Simulation summary

* RaGe₆N₈ (Imm2): r²SCAN mean atomic volume 14.0 Å³ per atom
* Cu3CdO4 (Pm-3n), temperature: 300, mass of: Cd, mass: 40.1: Boltzmann equation in r²SCAN+U, with Cd's mass set to 40.1 mean fractional linewidth ⟨Γ/ω⟩ at T = 300 K from the phonon BTE (r2SCAN+U, one element assigned a different mass) 2.70 %, fraction of κL due to wave-like tunneling at 300 K from the r2SCAN+U Boltzmann transport equation with one element's atomic mass altered 9.00 %, proportion of heat-carrying phonon scattering caused by 4-phonon interactions at 300 K (Peierls-Boltzmann equation, r2SCAN with a Hubbard U correction, one element assigned a different mass) 7.0 %, phonon MFP at 50% κL accumulation at 300 K from the r2SCAN+U BTE with the atomic mass of one element modified 33.0 nm